Calculated properties

Se8 Sn3 Ta1 [P2/m, #10], +0.5% biaxial strain in the (010) plane by r²SCAN+D3(BJ) → longest distance from Sn to its first shell of neighbours 2.779 Å, strain normal to the (010) plane -0.147 %
H3 Mg1 Sn1 [Cmcm, #63], at 8 GPa by PBEsol → longest distance from Sn to its first shell of neighbours 2.380 Å, change in volume -14.13 %